First-principles data

HSE06 predicts that the (010) surface of Cs2TiF4Cl2 (C2/m) (3.4 Å film) has an electron affinity of 2.94 eV.
HSE06 gives a (100)-oriented film of AgMgRbTe₂ (~9 Å thick) an electron affinity of 2.46 eV.
MVS predicts that a (001)-oriented film of ordered Sc₀.₆Ga₀.₄N (around 8 Å thick, {110} surface in the parent cubic setting) has an electron affinity of 2.79 eV.
HSE06 predicts that a (010)-oriented Zn₂SrCs₂S₄ surface (C2/m, monoclinic) (t_film = 8.1 Å) has an electron affinity of 2.23 eV.